LAK on r2SCAN geometries predicts that a Ga atom (neighbours O at 1.87, 1.90, 1.92, 1.93 and 1.98 Å; nearest metal Ga at 2.70 Å; 4.94 Å from the defect) at an O vacancy (charge +1; the missing O was bonded to 1 In, 1 Ga and 1 Zn; nearest metals In at 2.3 Å, Zn at 2.6 Å, Zn at 2.8 Å, Ga at 2.9 Å and In at 3.1 Å) in low-density non-crystalline InGaZnO4 (mass density 5.24 g/cm³) (remark: a learned potential made the glass; it may ionize in a larger cell; this form is never the stable one in HSE06) has a net s spin on the atom (in its PAW sphere) of 0.004 electrons, a net p spin on the atom (in its PAW sphere) of 0.003 electrons and a net d spin on the atom (in its PAW sphere) of 0.001 electrons.